Calculated properties

CH3F(ads) on CoSi2(110) with Co/Si termination by rev-vdW-DF2 -> change in zero-point energy upon adsorption 0.03 eV, net Bader charge of the adsorbate -0.03 e, ΔWF on adsorption, 1.21 nm² per adsorbate -0.50 eV, highest harmonic vibrational frequency of the adsorbate 3057 1/cm
MoH2Cp2 adsorbed on Mo(110) by rev-vdW-DF2 (remark: an adsorbate's ring lies on the surface, and has nearly left its metal; some starts fell apart, so it may be short-lived) -> change in zero-point energy upon adsorption -0.2 eV, net Bader charge of the adsorbate -1.45 e